a bilayer of α-In2Se3-type Al2Te3 (fourfold side down) on α-In2Se3-type Al2Te3 (fourfold side up) midway between AcBbA BaAcB and AcBbA CbBaC stacking, sites lettered from the bottom, anions in capitals by optB86b-vdW (remark: not checked against measurements; sensitive to the choice of valence shells) => energy relative to AcBbA BaAcB stacking 16.57 meV per unit cell, vdW gap d_vdW (atomic plane to atomic plane) 3.621 Å